Q: What does GW (G0W0@PBE) give for CsTlI2 (space group P-3m1)?
A: The theoretical energy band gap is 4.4 eV.

Q: What does DFT-r2SCAN give for TaNbO4 (space group P21/c, No. 14) (+3% uniaxial strain along [100])?
A: The atomic volume is 12 Å3/atom.

Q: What does PBE+D3(BJ) give for GeSiBi2Cl2 (space group Pmm2, No. 25)?
A: The formation energy per atom is 0.0 eV per atom.

Task: estimate the DFT-HSE06 result for KSn2Cl5 (space group I4/mcm).
Answer: theoretical energy band gap 3.9 eV

Task: estimate the PBE+D3(BJ) result for TiS2 (space group P-3m1) (-1.5% biaxial strain in the (0001) plane).
Answer: D(E) averaged from about 0.2 eV below to about 0.2 eV above EF 0.205 states/eV per atom, mean carrier speed at the Fermi energy 3.735 10⁵ m/s, strain energy 4.951 meV atom⁻¹ and average in-plane stress (σxx + σyy)/2 (tensile > 0) -2.704 GPa

Q: What does DFT-r2SCAN give for RbYOS (space group Pmm2)?
A: The electron effective mass is 0.48 m_e.

Q: What does DFT-PBE give for KCrSb4 (space group Pnma, No. 62)?
A: The total magnetic moment per atom is 0.5 μ_B/atom.

Q: What does PW91 give for Ba2ZrTiO6 (space group P4/mmm, No. 123) (+1% biaxial strain in the (001) plane) (remark: doubtful)?
A: The harmonic average of the effective mass of holes over crystal directions is 1.285 m_e.